First-principles data

compound  space group  case  functional  remark  result
monoclinic ZrFe5Ga7 intermetallic  C2  -  rMS-RPBEl  -  density of electronic states g(E) within roughly 0.4 eV on either side of the Fermi level 0.502 states/eV per atom; spin polarization around the Fermi energy -17.10 %; maximum local spin moment 2.477 μ_B
orthorhombic calcium rhodium indium antimonide (Ca2Rh4InSb3)  C222  point defect Cd(Sb) (5-fold site), 1 out of 9  vdW-DF-cx  -  density of electronic states g(E) within roughly 0.4 eV on either side of the Fermi level 0.580 states/eV per atom
cubic potassium scandium ruthenium oxide (K2ScRuO6)  Fm-3m  point defect Ba(K), 1 out of 8  HISS  -  density of electronic states g(E) within roughly 0.4 eV on either side of the Fermi level 0.382 states/eV per atom
hexagonal yttrium antimonide (Y5Sb3)  P63/mcm  point defect La(Y) (15-fold site), 1 out of 20  r²SCAN  -  density of electronic states g(E) within roughly 0.4 eV on either side of the Fermi level 0.732 states/eV per atom
monoclinic Pd7NiPtFeMn2  Cm  -  HSE  -  density of electronic states g(E) within roughly 0.4 eV on either side of the Fermi level 0.353 states/eV per atom; spin polarization around the Fermi energy -34.33 %; maximum local spin moment 4.372 μ_B
Zr3Nb2Sn3  P63/mcm  neutral Sn vacancy, 32-atom cell  r²SCAN  -  density of electronic states g(E) within roughly 0.4 eV on either side of the Fermi level 0.662 states/eV per atom
orthorhombic platinum palladium silicide (PtPdSi)  Pnma  -  rMS-RPBEl  -  density of electronic states g(E) within roughly 0.4 eV on either side of the Fermi level 0.183 states/eV per atom
PdAu2Zn2  R-3m  neutral Au-on-Zn antisite, 35-atom cell  GGA-PBEsol  -  density of electronic states g(E) within roughly 0.4 eV on either side of the Fermi level 0.242 states/eV per atom
tetragonal Au5SiSb  P4/mmm  -  DFT-LDA  doubtful  density of electronic states g(E) within roughly 0.4 eV on either side of the Fermi level 0.272 states/eV per atom
triclinic hafnium zirconium tin selenide (Hf2ZrSn2Se10)  P-1  point defect Zr(Hf)^{×}, supercell size: 30 atoms  OFR2  -  density of electronic states g(E) within roughly 0.4 eV on either side of the Fermi level 0.259 states/eV per atom
Ca4Rh3H12  Im-3m  O substituting for H (1-fold site), 1 in 24  HSE  -  density of electronic states g(E) within roughly 0.4 eV on either side of the Fermi level 0.076 states/eV per atom
tetragonal VSiTe  P4/nmm  point defect Se(Te), 1 out of 8  r²SCAN+D3(BJ)  -  density of electronic states g(E) within roughly 0.4 eV on either side of the Fermi level 0.542 states/eV per atom
triclinic ordered PdSe0.875S0.125  P1  -  r²SCAN  -  density of electronic states g(E) within roughly 0.4 eV on either side of the Fermi level 0.357 states/eV per atom; PdSe–PdS mixing energy (P42/m endmembers as reference) 3.852 meV per atom
CuRh2O4  Fd-3m  F substituting for O, 1 in 16  HISS  -  density of electronic states g(E) within roughly 0.4 eV on either side of the Fermi level 0.001 states/eV per atom; total spin magnetic moment of the cell 3 μ_B; maximum local spin moment 0.798 μ_B
monoclinic Ti5PtZn2 intermetallic  C2/m  point defect Ga(Zn), 1 out of 8  r²SCAN  -  density of electronic states g(E) within roughly 0.4 eV on either side of the Fermi level 1.085 states/eV per atom
hexagonal Ti6CoGa2 intermetallic  P-62m  -  r²SCAN  -  density of electronic states g(E) within roughly 0.4 eV on either side of the Fermi level 1.104 states/eV per atom
hexagonal MgCu3Zn2 intermetallic  P63/mmc  -  GGA-PBEsol  -  density of electronic states g(E) within roughly 0.4 eV on either side of the Fermi level 0.247 states/eV per atom
Mg3Cu2Zn2P4  P-3m1  C substituting for P (3-fold site), 1 in 12  r²SCAN  -  density of electronic states g(E) within roughly 0.4 eV on either side of the Fermi level 0.092 states/eV per atom
Ti3Mn8Ga  P3m1  Mg substituting for Ti (next to 12 Mn and 4 Ti), 1 in 9  HSE  doubtful: the cells may differ in a second way, such as a distortion that only some of them made, so their differences needn't come from the stated change  density of electronic states g(E) within roughly 0.4 eV on either side of the Fermi level 0.493 states/eV per atom
AlB2-type chromium diboride  -  point defect Al(Cr), 12.5% Al-doped  r²SCAN  -  density of electronic states g(E) within roughly 0.4 eV on either side of the Fermi level 0.346 states/eV per atom; spin polarization around the Fermi energy 51.48 %; total spin magnetic moment of the cell 13.68 μ_B; maximum local spin moment 2.078 μ_B
Ti2Te  I4/mmm  neutral H interstitial, 27-atom cell  DFT-LDA  -  density of electronic states g(E) within roughly 0.4 eV on either side of the Fermi level 0.898 states/eV per atom
orthorhombic TiIr intermetallic  Cmcm  (010)-oriented surface, 8.2 Å slab  GGA-PBEsol  doubtful: the cells may differ in a second way, such as a distortion that only some of them made, so their differences needn't come from the stated change  density of electronic states g(E) within roughly 0.4 eV on either side of the Fermi level 1.071 states/eV per atom
cubic hafnium zirconium nitride (Hf3ZrN)  Pm-3m  -  HSE  -  density of electronic states g(E) within roughly 0.4 eV on either side of the Fermi level 0.709 states/eV per atom; Hill shear modulus 81.46 GPa; E_Hill 205.9 GPa; second-order elastic constant C11 226.1 GPa; second-order elastic constant C12 104.6 GPa; second-order elastic constant C44 99.14 GPa
tetragonal Au2AgZn intermetallic  P4/mmm  point defect N(i)^{×}, supercell size: 32 atoms  GGA-PBEsol  -  density of electronic states g(E) within roughly 0.4 eV on either side of the Fermi level 0.241 states/eV per atom